Calculated properties

crystal  space group  system  theory  result
Cu2ZnSiS4  Pc  -1.5% uniaxial strain along [100]  DFT-HSE06  longest center-to-vertex distance in the Cu coordination polyhedron 2.372 Å
Cu4CdHgSn2Te8  Amm2  at 4 GPa  DFT-r2SCAN  longest center-to-vertex distance in the Cu coordination polyhedron 2.524 Å; ΔV/V_0 -6.724 %
RuCuAl4  C2/m  +1.5% uniaxial strain along [100]  DFT-r2SCAN  longest center-to-vertex distance in the Cu coordination polyhedron 3.153 Å; strain averaged over the two transverse directions -0.512 %
CuPt  C2, no. 5  biaxial ε_∥ = -3.6%, (100) plane  DFT-r2SCAN  longest center-to-vertex distance in the Cu coordination polyhedron 2.763 Å; out-of-plane strain ε_⊥ for the (100) orientation 3.336 %
BiSn3InCu3  Pmm2, no. 25  4.5 GPa  DFT-r2SCAN  longest center-to-vertex distance in the Cu coordination polyhedron 2.808 Å; ΔV/V_0 -6.992 %
CuSrO2  Cmcm, no. 63  15 GPa  DFT-r2SCAN  longest center-to-vertex distance in the Cu coordination polyhedron 1.917 Å; ΔV/V_0 -11.92 %
Al8Cu4Rh3Co  Imm2, no. 44  -  DFT-r2SCAN  longest center-to-vertex distance in the Cu coordination polyhedron 2.892 Å
Ga2Cu3Ni3  Pmmm, no. 47  biaxial ε_∥ = +1.5%, (010) plane  DFT-r2SCAN  longest center-to-vertex distance in the Cu coordination polyhedron 2.575 Å; out-of-plane strain ε_⊥ for the (010) orientation -1.823 %